Mo6AlSi (Pm-3) by r²SCAN -> ρ(300 K) 17.4 μΩ-cm
Y2Zr2GeSi (P4mm) by GGA-PBEsol -> ρ(300 K) 56.6 μΩ-cm
IrRuO4 (Cmmm), superlattice, 1/1 stacking by GGA-PBEsol -> ρ(300 K) 12.4 μΩ-cm
SrAg2Al (R3m), constrained to the SrAg2Zn lattice by GGA-PBEsol -> ρ(300 K) 17.2 μΩ-cm
TiTa3C2P2 (P3m1), constrained to the TiV3C2P2 lattice by GGA-PBEsol -> ρ(300 K) 8.6 μΩ-cm
Ni2CuAl5 (Pm) by r²SCAN -> ρ(300 K) 13.1 μΩ-cm
Ru2NiAl3 (Cmmm) by GGA-PBEsol -> ρ(300 K) 5.2 μΩ-cm
BaSrCu (I4mm) by GGA-PBEsol -> ρ(300 K) 46.4 μΩ-cm
Sr4Ag2N (I4/mmm) by r²SCAN -> ρ(300 K) 31.4 μΩ-cm
Ti5C2N3 (P-6m2) by r²SCAN (remark: doubtful) -> ρ(300 K) 115.9 μΩ-cm
D019 YMg3 (P63/mmc) by GGA-PBEsol -> ρ(300 K) 35.8 μΩ-cm
SrAgSi3 (I4mm) by r²SCAN -> ρ(300 K) 25.2 μΩ-cm
rhombohedral perovskite LaCuO3, -1.2% uniaxial deformation along [0001] by GGA-PBEsol -> ρ(300 K) 25.7 μΩ-cm
SrPtGa (P63/mmc) by GGA-PBEsol -> ρ(300 K) 18.6 μΩ-cm
SrMg2Si2 (I4/mmm), constrained to the BaMg2Si2 lattice by GGA-PBEsol -> ρ(300 K) 41.7 μΩ-cm
NbO-type MoN by r²SCAN -> ρ(300 K) 25.5 μΩ-cm